Computed values

With HSE06+D3(BJ), we obtain for VPtSSe3 (P3m1) (on the lattice of TaPtSSe3) a density of states within about 0.2 eV of the Fermi level of 0.175 states/eV per atom, a spin polarisation near the Fermi level of 75.06 % and a largest spin moment on one atom of 1.270 μB.